DFT results

Crystal; Symmetry; Case; Theory; Result
K₆OS₂; P3̄m1, #164; -; CAM-B3LYP; optical transition energy (median) 10.56 eV
CuHg2BSe4; I-4; -; r2SCAN meta-GGA; volume 22.5 Å^3/atom
YNiPtB2C; Cmme; 1 + 1 superlattice; r2SCAN meta-GGA; "ρ 8.831 g/cm3; average nearest-neighbor distance ⟨dNN⟩ 1.888 angstrom; unit-cell parameter a 5.209 angstrom; length of lattice vector b 10.61 angstrom; lattice parameter c 5.121 angstrom; average nearest-neighbor distance around Pt (CN = 4) 2.232 angstrom"
TiGeO₄; P2₁, #4; 4 + 4 superlattice; HSE06 hybrid DFT; theoretical VBM–CBM gap 5.55 eV